formula & method & remark & energy of the substitutional H above the most stable state of H there [eV] & energy of the interstitial H above the most stable state of H there [eV] \\
\hline
H diffusion along the (11-24)[1-100] symmetric tilt grain boundary in hcp Ru & DFT (r2SCAN) & this method missed its lab check & 1.38 & 0.00 \\
H diffusion along the Σ5(310)[001] symmetric tilt GB in bcc Mo & DFT (r2SCAN) & this method missed its lab check & 1.81 & 0.00 \\